compound & symmetry & system & theory & result \\
\hline
MnPS$_3$ (manganese phosphorus trisulfide) & P-31m & - & r²SCAN+rVV10 & elastic constant (C11) 110 GPa; elastic constant (C12) 32.8 GPa; elastic constant (C13) 5.6 GPa; elastic constant (C33) 31.7 GPa; elastic constant (C44) 5.8 GPa; elastic constant (C15) 2.0 GPa \\
Ba$_4$SrMn$_2$O$_9$ & P321 & - & r²SCAN+U & nearest neighbours (Mn–O) 1.88 Å; nearest neighbours (Sr–O) 2.44 Å; nearest neighbours (Ba–O) 2.72 Å \\
Rb$_2$MgPu$_2$Se$_6$ & C2/m & - & r²SCAN+rVV10 & magnetisation 0.27 T \\
Li$_3$ScP$_2$ & P-3m1 & - & r2SCAN & calculated least direct gap 1.13 eV \\
CuSn4 & P4/mmm & - & r2SCAN & bulk modulus 60 GPa \\
Th2Co7 & R-3m & - & r2SCAN & net magnetic moment 0.00 μB per atom \\
Eu$_2$TaN$_3$ & Cmc2$_1$ & - & r2SCAN & volume 17.8 Å³ per atom \\
VNi12Sb3 & P4/mmm & 121Sb Mössbauer spectrum & r2SCAN & mean isomer shift against InSb 3.18 mm/s \\
BaAg$_2$OsCl$_8$ & P-1 & - & r²SCAN+rVV10 & formation energy -1.21 eV per atom \\
BaHfTe$_3$ & Pnma & - & r²SCAN+rVV10 & electron mass (along b) 0.29 m_e; electron mass (along a) 0.71 m_e; electron mass (along c) 1.7 m_e \\
C$_7$H$_5$N$_3$O & P2$_1$/c & - & r²SCAN+rVV10 & mean Bader basin volume (C) 9.4 Å³; mean Bader basin volume (H) 5.1 Å³; mean Bader basin volume (O) 16.0 Å³; mean Bader basin volume (N) 16.6 Å³ \\
SrRuRhAs$_2$ & I-4m2 & - & r2SCAN & permittivity at 633 nm (ε1) 4.5; permittivity at 633 nm (ε2) 16 \\